Relaxed structures from a DFT study of atomic H adsorbed on Ni-terminated δ-Ni2Si(100) (axes b < a < c) precovered with 5.7 Cl per nm²

They can include metastable forms and reference structures, such as a clean host or a free molecule. Learned potentials proposed many of the starting structures, and made any amorphous part.

A slab (Cl6HNi48Si24), relaxed in rev-vdW-DF2 with the first 32 atoms held:
79
Lattice="10.2355 0 0 -0.551 10.2207 0 0 0 22.5" pbc="T T F"
Ni 0.311 1.679 6
Ni 7.85 4.234 6
Ni 5.154 6.789 6
Ni 2.457 9.344 6
Ni 4.737 0.949 6.646
Ni 2.041 3.504 6.646
Ni 9.58 6.059 6.646
Ni 6.883 8.614 6.646
Si 9.008 0.055 6.872
Si 6.311 2.61 6.872
Si 3.615 5.165 6.872
Si 0.918 7.72 6.872
Si 2.542 1.332 7.232
Si -0.155 3.887 7.232
Si 7.384 6.443 7.232
Si 4.687 8.998 7.232
Ni 8.507 2.226 7.459
Ni 5.81 4.782 7.459
Ni 3.114 7.337 7.459
Ni 0.417 9.892 7.459
Ni 6.777 0.401 8.104
Ni 4.081 2.956 8.104
Ni 1.384 5.511 8.104
Ni 8.923 8.067 8.104
Ni 0.762 2.154 8.508
Ni 8.3 4.709 8.508
Ni 5.604 7.264 8.508
Ni 2.907 9.819 8.508
Ni 9.268 0.329 9.154
Ni 6.571 2.884 9.154
Ni 3.874 5.439 9.154
Ni 1.178 7.994 9.154
Si 4.982 1.211 9.296
Si 2.289 3.769 9.304
Si 9.835 6.321 9.302
Si 7.131 8.877 9.298
Si 8.758 2.493 9.767
Si 6.054 5.032 9.775
Si 3.356 7.59 9.783
Si 0.651 10.146 9.782
Ni 2.777 1.58 9.912
Ni 0.092 4.15 9.92
Ni 7.628 6.701 9.897
Ni 4.927 9.248 9.918
Ni 7.201 0.863 10.53
Ni 4.474 3.399 10.508
Ni 1.831 5.957 10.561
Ni 9.364 8.501 10.571
Ni 5.216 6.82 11.039
Ni 2.478 9.404 11.029
Ni 0.321 1.698 11.085
Ni 7.871 4.244 11.091
Ni 4.714 0.929 11.544
Ni 2.022 3.452 11.535
Ni 9.524 6.047 11.536
Ni 6.885 8.582 11.553
Si 8.974 0.012 11.916
Si 6.264 2.574 11.962
Si 0.873 7.653 11.985
Si 3.546 5.108 12.065
Si 2.526 1.291 12.301
Si -0.195 3.846 12.259
Ni 5.752 4.745 12.307
Si 7.332 6.405 12.275
Ni 3.088 7.314 12.262
Si 4.728 9.03 12.286
Ni 8.48 2.192 12.411
Ni 0.394 9.854 12.388
Ni 6.81 0.423 12.938
Ni 4.137 2.996 12.932
Ni 1.355 5.502 12.905
Ni 8.937 8.088 13.037
H 5.153 4.047 13.686
Cl 3.945 8.249 14.218
Cl 7.689 6.777 14.447
Cl 7.858 1.54 14.531
Cl 2.981 1.776 14.461
Cl 0.276 4.352 14.457
Cl -0.034 9.298 14.529

A slab (Cl6HNi48Si24), relaxed in rev-vdW-DF2 with the first 32 atoms held:
79
Lattice="10.2355 0 0 -0.551 10.2207 0 0 0 22.5" pbc="T T F"
Ni 0.311 1.679 6
Ni 7.85 4.234 6
Ni 5.154 6.789 6
Ni 2.457 9.344 6
Ni 4.737 0.949 6.646
Ni 2.041 3.504 6.646
Ni 9.58 6.059 6.646
Ni 6.883 8.614 6.646
Si 9.008 0.055 6.872
Si 6.311 2.61 6.872
Si 3.615 5.165 6.872
Si 0.918 7.72 6.872
Si 2.542 1.332 7.232
Si -0.155 3.887 7.232
Si 7.384 6.443 7.232
Si 4.687 8.998 7.232
Ni 8.507 2.226 7.459
Ni 5.81 4.782 7.459
Ni 3.114 7.337 7.459
Ni 0.417 9.892 7.459
Ni 6.777 0.401 8.104
Ni 4.081 2.956 8.104
Ni 1.384 5.511 8.104
Ni 8.923 8.067 8.104
Ni 0.762 2.154 8.508
Ni 8.3 4.709 8.508
Ni 5.604 7.264 8.508
Ni 2.907 9.819 8.508
Ni 9.268 0.329 9.154
Ni 6.571 2.884 9.154
Ni 3.874 5.439 9.154
Ni 1.178 7.994 9.154
Si 4.981 1.209 9.304
Si 2.287 3.761 9.304
Si 9.829 6.329 9.307
Si 7.139 8.878 9.307
Si 8.733 2.492 9.773
Si 6.066 5.051 9.757
Si 3.366 7.577 9.773
Si 0.664 10.153 9.768
Ni 0.086 4.149 9.903
Ni 7.635 6.707 9.926
Ni 4.936 9.253 9.903
Ni 2.775 1.578 9.958
Ni 4.514 3.414 10.521
Ni 7.227 0.833 10.569
Ni 1.791 5.984 10.569
Ni 9.359 8.527 10.552
Ni 0.3 1.767 11.009
Ni 2.545 9.338 11.009
Ni 7.858 4.27 11.086
Ni 5.189 6.799 11.086
Ni 9.572 6.023 11.545
Ni 6.847 8.605 11.545
Ni 4.736 0.906 11.555
Ni 1.998 3.501 11.555
Si 6.266 2.569 11.905
Si 3.576 5.118 11.905
Si 0.862 7.696 12.021
Si 8.436 10.219 12.021
Ni 0.435 9.911 12.2
Si 2.57 1.361 12.304
Si -0.19 3.855 12.278
Si 7.349 6.405 12.278
Si 4.657 8.961 12.278
Ni 8.468 2.197 12.374
Ni 5.774 4.744 12.421
Ni 3.086 7.296 12.374
Ni 4.088 2.964 12.936
Ni 8.932 8.076 12.903
Ni 6.799 0.435 13.028
Ni 1.417 5.535 13.028
H 1.71 0.454 13.435
Cl 0.18 4.255 14.444
Cl 5.036 9.351 14.444
Cl 8.03 1.67 14.522
Cl 5.152 4.089 14.518
Cl 2.583 6.832 14.522
Cl 7.842 6.926 14.457

A slab (Cl6HNi48Si24), relaxed in rev-vdW-DF2 with the first 32 atoms held:
79
Lattice="10.2355 0 0 -0.551 10.2207 0 0 0 22.5" pbc="T T F"
Ni 0.311 1.679 6
Ni 7.85 4.234 6
Ni 5.154 6.789 6
Ni 2.457 9.344 6
Ni 4.737 0.949 6.646
Ni 2.041 3.504 6.646
Ni 9.58 6.059 6.646
Ni 6.883 8.614 6.646
Si 9.008 0.055 6.872
Si 6.311 2.61 6.872
Si 3.615 5.165 6.872
Si 0.918 7.72 6.872
Si 2.542 1.332 7.232
Si -0.155 3.887 7.232
Si 7.384 6.443 7.232
Si 4.687 8.998 7.232
Ni 8.507 2.226 7.459
Ni 5.81 4.782 7.459
Ni 3.114 7.337 7.459
Ni 0.417 9.892 7.459
Ni 6.777 0.401 8.104
Ni 4.081 2.956 8.104
Ni 1.384 5.511 8.104
Ni 8.923 8.067 8.104
Ni 0.762 2.154 8.508
Ni 8.3 4.709 8.508
Ni 5.604 7.264 8.508
Ni 2.907 9.819 8.508
Ni 9.268 0.329 9.154
Ni 6.571 2.884 9.154
Ni 3.874 5.439 9.154
Ni 1.178 7.994 9.154
Si 4.986 1.215 9.29
Si 2.288 3.765 9.288
Si 9.83 6.317 9.29
Si 7.131 8.879 9.29
Si 8.755 2.477 9.776
Si 6.059 5.046 9.775
Si 3.354 7.602 9.769
Si 0.668 10.155 9.768
Ni 2.791 1.592 9.912
Ni 0.083 4.133 9.92
Ni 7.627 6.702 9.9
Ni 4.93 9.26 9.905
Ni 1.8 5.94 10.498
Ni 9.362 8.511 10.523
Ni 7.199 0.861 10.562
Ni 4.515 3.435 10.575
Ni 0.34 1.692 11.09
Ni 7.859 4.236 11.062
Ni 5.158 6.801 11.066
Ni 2.472 9.379 11.095
Ni 4.72 0.942 11.532
Ni 2.037 3.473 11.525
Ni 9.558 6.006 11.525
Ni 6.826 8.603 11.529
Si 6.273 2.583 11.931
Si 8.404 10.217 11.91
Si 3.58 5.128 11.977
Si 0.864 7.654 11.957
Si 7.379 6.442 12.218
Si 2.508 1.295 12.268
Si -0.17 3.842 12.297
Ni 3.061 7.292 12.317
Si 4.63 8.967 12.266
Ni 8.479 2.187 12.395
Ni 0.366 9.84 12.393
Ni 5.813 4.78 12.457
Ni 1.433 5.55 12.906
Ni 8.892 8.05 12.916
Ni 6.79 0.417 13.018
Ni 4.123 2.988 13.024
H 2.418 6.61 13.681
Cl 2.889 1.687 14.429
Cl 0.289 4.334 14.449
Cl 4.992 9.333 14.435
Cl 7.976 1.679 14.522
Cl -0.242 9.143 14.507
Cl 5.263 4.285 14.564

A slab (Cl6HNi48Si24), relaxed in rev-vdW-DF2 with the first 32 atoms held:
79
Lattice="10.2355 0 0 -0.551 10.2207 0 0 0 22.5" pbc="T T F"
Ni 0.311 1.679 6
Ni 7.85 4.234 6
Ni 5.154 6.789 6
Ni 2.457 9.344 6
Ni 4.737 0.949 6.646
Ni 2.041 3.504 6.646
Ni 9.58 6.059 6.646
Ni 6.883 8.614 6.646
Si 9.008 0.055 6.872
Si 6.311 2.61 6.872
Si 3.615 5.165 6.872
Si 0.918 7.72 6.872
Si 2.542 1.332 7.232
Si -0.155 3.887 7.232
Si 7.384 6.443 7.232
Si 4.687 8.998 7.232
Ni 8.507 2.226 7.459
Ni 5.81 4.782 7.459
Ni 3.114 7.337 7.459
Ni 0.417 9.892 7.459
Ni 6.777 0.401 8.104
Ni 4.081 2.956 8.104
Ni 1.384 5.511 8.104
Ni 8.923 8.067 8.104
Ni 0.762 2.154 8.508
Ni 8.3 4.709 8.508
Ni 5.604 7.264 8.508
Ni 2.907 9.819 8.508
Ni 9.268 0.329 9.154
Ni 6.571 2.884 9.154
Ni 3.874 5.439 9.154
Ni 1.178 7.994 9.154
Si 4.983 1.211 9.289
Si 2.289 3.763 9.288
Si 9.83 6.319 9.288
Si 7.129 8.879 9.288
Si 8.756 2.478 9.783
Si 6.061 5.046 9.771
Si 3.352 7.599 9.783
Si 0.667 10.155 9.757
Ni 2.783 1.587 9.922
Ni 0.087 4.141 9.908
Ni 7.63 6.702 9.906
Ni 4.928 9.253 9.908
Ni 4.505 3.403 10.507
Ni 9.352 8.52 10.525
Ni 7.189 0.867 10.555
Ni 1.827 5.948 10.555
Ni 0.349 1.685 11.09
Ni 7.868 4.246 11.069
Ni 5.165 6.807 11.069
Ni 2.461 9.382 11.09
Ni 4.72 0.929 11.526
Ni 2.022 3.486 11.526
Ni 9.572 6.008 11.528
Ni 6.833 8.604 11.528
Si 0.863 7.673 11.903
Si 8.414 10.217 11.902
Si 6.261 2.584 11.967
Si 3.592 5.113 11.966
Si 7.378 6.436 12.235
Si 2.518 1.307 12.303
Si -0.18 3.831 12.262
Si 4.633 8.969 12.262
Ni 8.473 2.177 12.362
Ni 5.797 4.766 12.377
Ni 3.067 7.3 12.362
Ni 0.377 9.849 12.423
Ni 4.135 3.013 12.914
Ni 8.903 8.045 12.917
Ni 6.803 0.413 13.006
Ni 1.396 5.536 13.006
H 5.125 4.061 13.707
Cl 0.179 4.244 14.422
Cl 5.025 9.35 14.422
Cl 7.955 1.712 14.507
Cl 2.986 1.8 14.454
Cl 2.639 6.749 14.507
Cl -0.271 9.165 14.512
